First-principles data

Crystal, Symmetry, System, Functional, Remark, Result, observed
CoBr2, -, sheet, LDA, doubtful, work function 4.90 eV, -
LaSi2, P4132, -, GGA-PBEsol, -, density 5.012 g/cm³; mean distance to the nearest neighbour 2.612 Å; lattice constant a 6.371 Å; mean distance from the La site to its 8 nearest neighbours 3.192 Å, "LaSi2 (ThSi2 type, I41/amd): density = 5.17 g/cm³"